GGA-PBEsol predicts that hexagonal BaPdSb in P-6m2, No. 187 has a lowest optical-branch frequency at the BZ center (negative for an imaginary mode) of 68.93 cm⁻¹ and a mean free path of electrons at 300 K of 5.481 nm.
PET-OMAD-S (machine-learned potential) gives rhombohedral In2Al5As6Bi in R3m, No. 160 a lowest optical-branch frequency at the BZ center (negative for an imaginary mode) of 21.49 cm⁻¹.
LDA predicts that tetragonal BaMg2Au2 in I4/mmm, No. 139 has a lowest optical-branch frequency at the BZ center (negative for an imaginary mode) of 73.88 cm⁻¹.
GGA-PBEsol predicts that rhombohedral Pd3CuNi2In6 in R-3, No. 148 (at the lattice parameters of Pd3CuAu2In6) has a lowest optical-branch frequency at the BZ center (negative for an imaginary mode) of 53.69 cm⁻¹.
r²SCAN gives GaAl3P3Sb in Cm a lowest optical-branch frequency at the BZ center (negative for an imaginary mode) of 67.45 cm⁻¹.
GGA-PBEsol predicts that hexagonal Ru3Zn in P-6m2, No. 187 (biaxially strained by -1% in the (10-10) plane) has a lowest optical-branch frequency at the BZ center (negative for an imaginary mode) of 103.9 cm⁻¹.
PET-OMAD-S (machine-learned potential) gives hexagonal Mo4GaC2As in P-6m2, No. 187 a lowest optical-branch frequency at the BZ center (negative for an imaginary mode) of 72.61 cm⁻¹.
PET-MAD-S 1.6 (machine-learned potential) gives orthorhombic Al2NP in Pmn21, No. 31 a lowest optical-branch frequency at the BZ center (negative for an imaginary mode) of 133.7 cm⁻¹, an average lattice thermal conductivity at 300 K of 36.81 W m-1 K-1 and a mean phonon thermal conductivity κ_ph at 300 K, excluding phonon-isotope scattering of 36.82 W m-1 K-1.
rVV10 predicts that tetragonal C2HgN2 in I-42d, No. 122 has a lowest optical-branch frequency at the BZ center (negative for an imaginary mode) of 11.91 cm⁻¹.
r²SCAN predicts that tetragonal Fe3Cu in I4/mmm, No. 139 has a lowest optical-branch frequency at the BZ center (negative for an imaginary mode) of 194.3 cm⁻¹.
MACE-MPA-0 (machine-learned potential) predicts that tetragonal PtPdSi in P4/nmm, No. 129 has a lowest optical-branch frequency at the BZ center (negative for an imaginary mode) of -46.78 cm⁻¹.
GGA-PBEsol predicts that tetragonal Mg4AuTl in I422, No. 97 has a lowest optical-branch frequency at the BZ center (negative for an imaginary mode) of 49.23 cm⁻¹.
GGA-PBEsol predicts that tetragonal MgInAlTe4 in I-4, No. 82 ([100] axis strained uniaxially by +2%) has a lowest optical-branch frequency at the BZ center (negative for an imaginary mode) of 51.10 cm⁻¹, a mean electronic dielectric constant ε_∞ of 8.464 and a long-wavelength index of refraction (isotropic average) of 2.909.
PET-OMat-S (machine-learned potential) gives orthorhombic HfAl5 in Cmmm, No. 65 ([001] axis strained uniaxially by +2%) a lowest optical-branch frequency at the BZ center (negative for an imaginary mode) of 152.1 cm⁻¹.
r²SCAN gives triclinic RbInBr6 in P1, No. 1 a lowest optical-branch frequency at the BZ center (negative for an imaginary mode) of 19.36 cm⁻¹.
GGA-PBEsol predicts that orthorhombic Na2AgCl3 in Immm, No. 71 (biaxially strained by +1% in the (001) plane) has a lowest optical-branch frequency at the BZ center (negative for an imaginary mode) of 50.66 cm⁻¹.